DFT results

CdCsAs [P63/mmc] | r²SCAN+rVV10 | magnetization M 0.00 μ_B/atom
Ge2MoO7 [Cm] | r2SCAN meta-GGA | magnetization M 0.00 μ_B/atom
Sr4Bi2O [I4/mmm] | r2SCAN meta-GGA | magnetization M 0.00 μ_B/atom
Nb10C7 [C2/m] | r2SCAN meta-GGA | magnetization M 0.00 μ_B/atom
InTlO2 [R-3m] | r2SCAN meta-GGA | magnetization M 0.00 μ_B/atom
Zn3Te4 [C2/c] | r²SCAN+rVV10 | magnetization M 0.00 μ_B/atom
AlLiCs2Te2Br2 [P2/c] | r²SCAN+rVV10 | magnetization M 0.00 μ_B/atom
SrMnO3 (strontium manganite) [Pnma] | r2SCAN meta-GGA | magnetization M 0.00 μ_B/atom
RuDySi2 [P21/m] | r2SCAN meta-GGA (remark: 4f moments left out) | magnetization M 0.00 μ_B/atom
Zn16PbGe15Sb32 [P-4] | HSEsol | magnetization M 0.00 μ_B/atom
TlGd4Al3Ta2O16 [Cc] | r²SCAN+rVV10 (remark: the magnetic order is undecided) | magnetization M 0.00 μ_B/atom
ordered Na0.5Li0.5Ba1.5Ca2.5B3N6 [Cm] | r2SCAN meta-GGA | magnetization M 0.00 μ_B/atom
(CH4)(S8) [Imm2] | r²SCAN+rVV10 | magnetization M 0.00 μ_B/atom
LuTiO3 [Cc] | r2SCAN meta-GGA (remark: the magnetic order is undecided) | magnetization M 0.07 μ_B/atom
Bi5Lu3O12 [I-43m] | r2SCAN meta-GGA | magnetization M 0.00 μ_B/atom
Al5Ga2Ru6Li4 [I4/mmm] | r2SCAN meta-GGA | magnetization M 0.00 μ_B/atom
Zr4NiPd11 [Amm2] | r2SCAN meta-GGA | magnetization M 0.00 μ_B/atom
Ti15GaO32 [Pm] | r²SCAN+U (remark: the magnetic order is undecided) | magnetization M 0.02 μ_B/atom
Mn5O12Te2 [P-1] | r²SCAN+U+rVV10 | magnetization M 0.00 μ_B/atom
Zn7Mo15TcO56P [P1] | r2SCAN meta-GGA (remark: the magnetic order is undecided) | magnetization M 0.05 μ_B/atom
L12 MgAg3 [Pm-3m] | r2SCAN meta-GGA | magnetization M 0.00 μ_B/atom
In5Os(BO3)6 [P-3] | r2SCAN meta-GGA (remark: the magnetic order is undecided) | magnetization M 0.03 μ_B/atom
Mg5P2ON6 [Cmc21] | r²SCAN+rVV10 | magnetization M 0.00 μ_B/atom
Ni20Pt4Ge22BAs [P1] | r2SCAN meta-GGA | magnetization M 0.00 μ_B/atom
AlNiSi [F-43m] | r2SCAN meta-GGA | magnetization M 0.00 μ_B/atom
Mo2SbAs3Te4 [P3m1] | r²SCAN+rVV10 | magnetization M 0.00 μ_B/atom
VMg2F6 [P42/mnm] | r²SCAN+U (remark: the magnetic order is undecided) | magnetization M 0.33 μ_B/atom
Hf3Lu2 [P2/m] | r2SCAN meta-GGA (remark: the magnetic order is undecided) | magnetization M 0.18 μ_B/atom
FeZnYBaO5 [P4mm] | HSE06 hybrid DFT | magnetization M 0.00 μ_B/atom
CuK17C18O18N18 [C2] | r2SCAN meta-GGA | magnetization M 0.00 μ_B/atom
TaLiO2 [P63/mmc] | r²SCAN+rVV10 | magnetization M 0.00 μ_B/atom
Ti3Si [P42/n] | r2SCAN meta-GGA | magnetization M 0.00 μ_B/atom